wurtzite ZnO with Li on 8.33% of the cation sites and In on 8.33% of the cation sites, stress-free, one quasi-random Zn40Li4In4O48 cell, lowest unconstrained path found for polarization reversal in 48 formula units by r2SCAN+rVV10 (remark: not checked against measurements) -> energy barrier for polarization reversal 52.9 meV per formula unit
low-density amorphous InGaZnO4 (5.24 g/cm³), In atom (bonded to 5 O; 3.38 Å from the defect) at interstitial H (charge +1; as a hydroxyl; nearest metals Zn at 2.5 Å, Zn at 2.5 Å, In at 2.8 Å, In at 2.8 Å and Ga at 2.9 Å) by HSE06 on r2SCAN geometries (remark: such values missed their lab check, which had only other elements; a learned potential made the glass; includes a lasting rearrangement of the glass; the sign means little, as η is near 1) -> ¹¹⁵In NQCC (C_Q) -213 MHz
α-cristobalite SiO2(101) with 4.9 single silanols per nm², reacted Hf(NEt2)4 (turned into C16H41HfN4 (with H from the slab, on O)), coverage 0.61 per nm² by r2SCAN on r2SCAN+rVV10 geometries (remark: other products may be lower) -> change in vacuum level on adsorption (after minus before) -0.32 eV
sapphire (Al2O3), Au_i, in the growth that favours it most, with chemical potentials relative to the elements of 0 eV for Au by r2SCAN with HSE06 band edges (remark: a lower state may be missing; an unsure finite-size correction; the guest may have taken a host atom's site; not checked against measurements) -> E_f(q = +5, EF = E_VBM) -0.38 eV, E_f(q = +4, EF = E_VBM) 0.25 eV, E_f(q = +3, EF = E_VBM) 1.63 eV
Si-terminated fluorite NiSi2(111) under a thin melt-quenched Ta layer, layer of 26 atoms per nm², mean of 2 samples, cut with its top layer 0.78 Å above the next (Ni) layer, 151 Å² surface cell by r²SCAN (remark: not checked against measurements; a learned potential made the layer; so thin a layer can crystallize, which makes the result depend on the cell) -> fraction of reflected electrons with conserved in-plane wavevector 0.53, share of reflected electrons that change band 0.37
bare Mo(110) slab, reaction MoCl5 → MoCl4* + Cl* at a full inhibitor layer of pinacolborane (bound by HBpin → BC6H12O2* + ½ H2; 2.6 per nm²), 1.54 nm² cell by rev-vdW-DF2//r2SCAN+rVV10 (remark: not checked against measurements; a product has no bond to the surface, and might desorb) -> reaction energy to the adsorbed products, relative to the separated reactants -1.78 eV
ferroelectric LiTaO3 in R3c, W on Li's site by r²SCAN (remark: the spin is unsure) -> unpaired electron count at charge +5 0.0, unpaired electron count at charge +4 1, unpaired electron count at charge +3 2, unpaired electron count at charge +2 3, unpaired electron count at charge +1 2, unpaired electron count at charge -1 0.0
the reaction W((CH3)3CN)* + O* → W(CH3C(CH2)(CH3)N)* + OH* on W(110) by rev-vdW-DF2 (remark: this method puts whole depositions too far uphill; a bond is so stretched that an adsorbate may be little more than its pieces; a ligand is bound by another atom than usual) -> reaction energy with each species adsorbed separately 1.08 eV
orthorhombic CaIr2B2 in Fddd, r2SCAN structure, axes a < b < c by r2SCAN with spin–orbit coupling + Boltzmann transport with a constant relaxation time (remark: the same calculation in r2SCAN missed its lab check on Hall coefficients for a constant mean free path; the mean Hall coefficient's sign depends on the scattering that is assumed; so anisotropic that a polycrystal's value can lie far from the mean) -> weak-field ordinary Hall coefficient at 295 K with the magnetic field along the a axis 13.4 ×10⁻¹⁰ m³/C, 295 K ordinary Hall coeff. (low field, B along b, − for electrons, + for holes) 3.12 ×10⁻¹⁰ m³/C, low-field ordinary RH (295 K, H ∥ c) -13.0 ×10⁻¹⁰ m³/C, directionally averaged low-field Hall coefficient R0 at T = 295 K 1.20 ×10⁻¹⁰ m³/C
a-In–Ga–Zn–O with cation ratio In:Ga:Zn = 2:1:1, Zn atom (bonded to 5 O at 1.85 to 2.49 Å), defect-free, quenched sample 7 by LAK on r2SCAN geometries (remark: such values missed their lab check; a learned potential made the glass) -> ⁶⁷Zn quadrupole coupling C_Q (eQV_zz/h) -36.4 MHz
otherwise H-covered 4H-SiC(11-20), reaction SiH3Cl(g) → SiH3* + Cl* (dissociative adsorption; SiH3 goes to the C atom and Cl to the Si atom) at two bonded surface atoms (bare Si and bare C), 1.07 nm² cell by RPBE//r2SCAN+rVV10 (remark: not checked against measurements) -> energy of adsorption before reaction, with negative values for bound states 0.21 eV, E_rxn (product vs. separated reactants) -1.42 eV
Ga2O3 in the amorphous phase, Ga atom (bonded to 4 O; 3.43 Å from the defect) at an O vacancy (charge +2; the missing O was bonded to 3 Ga; nearest metals Ga at 2.2 Å, Ga at 2.4 Å, Ga at 2.7 Å, Ga at 3.4 Å and Ga at 3.5 Å) by r²SCAN (remark: such values missed their lab check; a learned potential made the glass) -> ⁷¹Ga QCC (C_Q) 21.8 MHz, asymmetry ηQ of the quadrupole coupling tensor 0.62